DFT results

According to HSE06+D3, ZrTeS$_4$ (P2/m, #10) (shear strain of +3.6% between the [100] and [010] directions) has a lowest optical phonon frequency at Γ (imaginary shown as negative) of -60.53 cm^-1.

According to GGA-PBEsol, In$_6$AlN$_6$Sb (R3m, #160) has a lowest optical phonon frequency at Γ (imaginary shown as negative) of 13.04 cm^-1.